Computed values

According to DD-PBE0 on HSE06 geometries, an In-for-Hf substitution next to a Sn-for-Hf substitution (InHf–SnHf) in monoclinic hafnium dioxide in P21/c, no. 14 (charge 0, spin 1/2, about C1 symmetry, nucleus: O with 3 Hf at 2.04 to 2.19 Å, 2.68 Å from the atom with the most spin) (remark: a lower, rearranged state exists; the sign means little, as η is near 1) has an oxygen-17 quadrupole coupling constant (QCC) of -1.61 MHz.
At the ωB97X-D3(BJ) level, the complex between the products ScBrCl2 and HCl of the gas-phase ScCl3 + HBr protolysis (singlet state) shows a H–Cl distance (bond formed in the reaction) of 1.30 angstrom and a MBO of the H–Cl bond that forms in the reaction of 0.91.
At the r²SCAN+rVV10 level, 14.4 O per nm² adsorbed on fully Cl-capped Ge(111) (one Cl on every topmost Ge) (1.25 nm² supercell) (remark: a rebuilt layer, which a real surface needn't reach; from a provisional projection) shows an average ICOHP between added O and its bonded Ge neighbors (2 in all, at least one more than 0.6 Å above it) of -7.45 eV and an average ICOBI(O–Ge) (added O bound to 2 Ge, one or more of which sit over 0.6 Å above it) of 0.76.
At the ωB97X-D3(BJ) level, the reactant complex of the gas-phase ligand exchange IrF6 + Ga(CH3)3 → Ir(CH3)F5 + Ga(CH3)2F (quartet) shows a ΔS with respect to the free reactants at 298 K and 1 bar of -121.5 J/(mol K), a Hirshfeld partial charge summed over the first reactant's atoms of -0.49 e and a sum of atomic spin populations over the first reactant of 2.01.
At the r²SCAN on HSE06 geometries level, Y on Hf's site next to interstitial H in HfSiO4 in I41/amd (charge +1, spin 1/2, about C1 symmetry, nucleus: O with 1 Si at 1.60 Å and 2 Hf at 2.12 to 2.26 Å, 2.63 Å from the atom with the most spin) (remark: the sign means little, as η is near 1) shows an oxygen-17 quadrupole coupling constant (QCC) of -1.99 MHz.
According to r²SCAN+rVV10, a KNbO3(001) thin-film capacitor (polar tetragonal P4mm phase) with Ru-terminated RuAl(001) electrodes at zero bias (short circuit) (16 cation planes thick, ending in NbO2 below and KO above, CsCl-type RuAl strained to fit the film, abrupt single-domain model, polarized away from the top interface, planes counted from the interface that the polarization points away from) (remark: not checked against measurements; the electrode is strained by up to 5.8%) has a layer-resolved out-of-plane cation–anion polar shift (cation layer 7) of 0.08 angstrom, a layer-resolved out-of-plane cation–anion polar shift (cation layer 8) of 0.13 angstrom, a layer-resolved out-of-plane cation–anion polar shift (cation layer 9) of 0.08 angstrom, a layer-resolved out-of-plane cation–anion polar shift (cation layer 10) of 0.13 angstrom, a layer-resolved out-of-plane cation–anion polar shift (cation layer 11) of 0.08 angstrom and a layer-resolved out-of-plane cation–anion polar shift (cation layer 12) of 0.13 angstrom.
According to r²SCAN+rVV10, the reaction PH3(g) → PH2* + H* (dissociative adsorption) at two bonded surface atoms (bare C and bare C) on otherwise H-terminated diamond (110) surface (1.07 nm² supercell) (remark: not checked against measurements) has an E_ads of the unreacted molecule (negative = bound) of -0.26 eV and an overall reaction energy, from the separated reactants to the product of -2.34 eV.
According to r²SCAN + T-matrix and Boltzmann transport, interstitial Fe (Fe_i) in corundum (aluminium oxide) (neutral charge state, spin moment 2 μB, defect density 1×10²⁰ cm⁻³) (remark: this method missed its lab check; leaves out scattering by the defect's spin or reorientation; may not be converged in the phonon mesh) has a lattice thermal conductivity perpendicular to the c axis at 300 K of 25.2 W/mK and a lattice thermal conductivity along the c axis at 300 K of 27.7 W/mK.
At the transition-state theory on r²SCAN+rVV10 level, the etch step (*O)2SiF2 + CF3(g) → (*O)SiF2• + *OCF3 (CF3• breaking the Si-O back bond, from the O side) on a-SiO2 with 4.1 F atoms/nm² (site starting with two Si–F bonds (1.56, 1.58 Å) and two Si–O bonds (1.60, 1.61 Å) on one Si, rupture of the 1.61 Å bond, 1.45 nm² per cell) (remark: this method missed its lab check on barriers; a lower path may exist; one patch of a glass that a learned potential made; one site of one small amorphous model; semilocal DFT tends to lower or remove radicals' barriers; the surface is metastable, as it has a lower form) shows a log10 of the elementary-step rate per free surface site in s⁻¹ from the gas at p = 1 Torr and T = 25 °C of -35.0, a log10 of the elementary-step rate per free surface site in s⁻¹ from the gas at p = 1 Torr and T = 250 °C of -19.2, a log10 of the elementary-step rate per free surface site in s⁻¹ from the gas at p = 1 Torr and T = 600 °C of -10.6, a log₁₀[k(25 °C)/s⁻¹] for reaction from the adsorbed complex of -29.1, a log₁₀[k(250 °C)/s⁻¹] for reaction from the adsorbed complex of -11.5 and a log₁₀[k(600 °C)/s⁻¹] for reaction from the adsorbed complex of -2.1.
According to r²SCAN+rVV10, a shorted Hf0.5Zr0.5O2-based FeCAP (Pca21 phase, (111) orientation) with Rh(111) electrodes (6 cation planes thick, ordered alloy, fcc Rh strained to fit the film, abrupt single-domain model, polarization counted from cubic fluorite, with 1/2 O removed and 1/2 N added for each outermost cation at its top interface, polarized toward the top interface, at the interface that the polarization points away from) (remark: not checked against measurements) has a number of contacts from film O to electrode Rh, normalized by interface area of 11.0 per nm², a shortest O(film)–Rh(electrode) distance of 1.98 angstrom, a mean contact distance d(O_film–Rh_electrode) of 2.19 angstrom, a number of contacts from film Zr to electrode Rh, normalized by interface area of 15.5 per nm², a shortest Zr(film)–Rh(electrode) distance of 2.90 angstrom and a mean contact distance d(Zr_film–Rh_electrode) of 3.38 angstrom.
According to rev-vdW-DF2//r²SCAN+rVV10, the reaction As4(g) → As4* (adsorption of a growth species) on clean Si(111)-(2×2) adatom reconstruction (1.54 nm² supercell) (remark: not checked against measurements; includes a rearrangement of the surface) has an energy of the adsorbed system relative to the separated surface and adsorbate of -1.35 eV.
At the HSE06 on r²SCAN geometries level, an O atom (bonded to 1 In, 1 Ga and 1 Zn; 3.48 Å from the defect) at an O vacancy holding one H (charge -1; as H on metal; the missing O was bonded to 3 Ga; nearest metals Ga at 1.6 Å, Ga at 1.7 Å, Ga at 2.1 Å, Ga at 3.4 Å and Ga at 3.5 Å) in a-In–Ga–Zn–O with cation ratio In:Ga:Zn = 1:4:1 (remark: such values missed their lab check; a learned potential made the glass; metals trap two of the electrons, and in HSE06 such forms are almost never as stable as charge +1) shows a NQCC C_Q for ¹⁷O of 5.53 MHz.